Calculated properties

Task: estimate the RPBE result for a slab cut parallel to the (100) plane of TaW (≈10 Å thick, Ta → Mo substitution at the outermost Ta sites).
Answer: work function 3.83 eV